DFT results

Crystal	Method	Remark	Energy required to break the bond at T = 0 K [eV]
gas-phase dissociation ZnMe(OCH2CF3) → ZnMe + OCH2CF3	ωB97M-V//ωB97X-D3(BJ)	not checked against measurements	3.99
the gas-phase dissociation SbEt2 → SbEt + C2H5	r²SCAN-D4//ωB97X-D3(BJ)	not checked against measurements	1.91
gas-phase dissociation SiH3(StBu) → SiH2(StBu) + H	CCSD(T)//ωB97X-D3(BJ)	not checked against measurements	3.79
the gas-phase dissociation Ge(CH2tBu)Cl3 → Ge(CH2tBu)Cl2 + Cl	PBE0-D3(BJ)//ωB97X-D3(BJ)	not checked against measurements	3.90